DFT results

[r2SCAN+rVV10] SnMgSe2 (space group P63mc): E_form = -0.84 eV atom⁻¹
[BEEF-vdW] NbAl3 (space group P4/mmm): electronic DOS in a window of about ±0.2 eV centered on the Fermi energy = 0.446 states/eV per atom, average Fermi velocity = 5.774 10⁵ m/s
[r2SCAN+rVV10] La₂CoGe (space group R3m, No. 160): average volume per atom = 28.5 Å^3/atom
[r²SCAN] TaCu₃ (space group Pm3̄m, No. 221), on the lattice of VCu3: lowest ω_opt(Γ) (< 0 if imaginary) = 128.7 cm⁻¹